Computed values

Within RPBE on rescaled r2SCAN geometries, a freestanding (111) thin film (t = 0.94 nm) of ScAl3 (space group Pm-3m, cubic) (conduction along [10-1] at 300 K, 4 atomic planes thick) (remark: not checked against measurements) is found to have a ratio to the bulk's conductivity (at the same constant relaxation time) of 0.371.